First-principles data

SrAgIn2 (space group R-3m) was studied in PET-MAD-S 1.6 (machine-learned potential), where its bulk modulus B equals 39 GPa.
orthorhombic Ti2NbP (space group Cmcm, no. 63) was studied in r2SCAN meta-GGA, where its bulk modulus B equals 173 GPa.
tetragonal FeAlGe (space group P42/mmc, no. 131) was studied in DFT (PBEsol), where its bulk modulus B equals 148 GPa.
Within MACE-MPA-0 (machine-learned potential), IrNi2Sb6 (space group P-31m) is found to have a bulk modulus B of 99 GPa.
tetragonal FeCo4Ni4 (space group I4/mmm, no. 139) was studied in EAM (force field), where its bulk modulus B equals 172 GPa.
Within rev-vdW-DF2, In2AlGaSe3Te (space group Pm) is found to have a bulk modulus B of 25 GPa.
SnSi3C (space group Imm2) was studied in DFT (PBEsol), where its bulk modulus B equals 104 GPa.
Tl2CdGeS4 (space group I-42m) was studied in PET-MAD-S 1.6 (machine-learned potential), where its bulk modulus B equals 30 GPa.
Within r2SCAN meta-GGA, orthorhombic RbKAuBr4 (space group Pmmm, no. 47) is found to have a bulk modulus B of 12 GPa.
tetragonal Rb2PdBr4Cl2 (space group I4/mmm, no. 139) was studied in PET-OMAD-S (machine-learned potential), where its bulk modulus B equals 13 GPa.
monoclinic Ta8Nb3 (space group C2/m, no. 12) was studied in DFT (PBEsol), where its bulk modulus B equals 201 GPa.
tetragonal In2CS (space group P-4m2, no. 115) was studied in PET-OMAD-S+D3(BJ) (machine-learned potential), where its bulk modulus B equals 86 GPa.
monoclinic CoPtCu3 (space group Cm, no. 8) was studied in PET-OMat-S (machine-learned potential), where its bulk modulus B equals 169 GPa.
ZrIn2Al (space group I4/mmm) was studied in PET-OMat-S (machine-learned potential), where its bulk modulus B equals 84 GPa.
triclinic Cu4Si2Te5Se (space group P1, no. 1) was studied in PET-OMAD-S (machine-learned potential), where its bulk modulus B equals 60 GPa.
Within MACE-MPA-0 (machine-learned potential), monoclinic BaSbAsP (space group C2, no. 5) is found to have a bulk modulus B of 31 GPa.
Within DFT (PBEsol), orthorhombic CoPt3Ni3 (space group Imm2, no. 44) is found to have a bulk modulus B of 250 GPa.
monoclinic Sn4S7Te (space group Pm, no. 6) was studied in rVV10, where its bulk modulus B equals 34 GPa.
Within DFT (PBEsol), MgMnBi2S4Br2 (space group C2/m) (remark: not the ground state) is found to have a bulk modulus B of 46 GPa.
Within DFT (PBEsol), triclinic KHSe3 (space group P-1, no. 2) is found to have a bulk modulus B of 15 GPa.
trigonal MgAuP (space group P3m1, no. 156) was studied in MACE-MPA-0 (machine-learned potential), where its bulk modulus B equals 71 GPa.
orthorhombic Pt5Cu2Ga (space group Pbam, no. 55) was studied in PET-OMAD-S (machine-learned potential), where its bulk modulus B equals 217 GPa.
L12 PtAu3 was studied in MACE-MPA-0 (machine-learned potential), where its bulk modulus B equals 159 GPa.
LiTaCoAl (space group F-43m) was studied in PET-OMat-S+D3(BJ) (machine-learned potential), where its bulk modulus B equals 163 GPa.